Formula & Case & Theory & Remark & Unrelaxed binding energy of SiF (cost of removal as a neutral unit, all atoms fixed) [eV] \\
\hline
Si(100)-(2×1):F with one F per dimer Si atom & recoil ejection of SiF from the surface, kick 25° from the outward normal at a random open azimuth to the group SiF as a whole, which has 3 Si-Si bonds to the surface and whose Si lies 1.51 Å below the highest atom, 1.18 nm² cell at 0 K & PBEsol on r2SCAN geometries & the same calculation in r2SCAN missed its lab check on differences between elements' cohesive energies & 6.13 \\